With DFT-PBE, we obtain for orthorhombic barium metatitanate a structural energy difference relative to the C2221 form of -1.99 meV atom⁻¹. With PBE+D3, we obtain for silicon(IV) oxide (SiO2) in I41/amd, no. 141 a structural energy difference relative to the C2221 form of 80.36 meV atom⁻¹. With DFT-PBEsol, we obtain for Y3TaO7 in Cmme a structural energy difference relative to the C2221 form of 236.2 meV atom⁻¹. With rVV10, we obtain for β-quartz germanium(IV) oxide (remark: doubtful: it includes the strain energy of another functional's geometry) a structural energy difference relative to the C2221 form of 43.83 meV atom⁻¹. Calculations on rutile tin(IV) oxide in P42/mnm, no. 136 with DFT-r2SCAN yield a structural energy difference relative to the C2221 form of -484.5 meV atom⁻¹.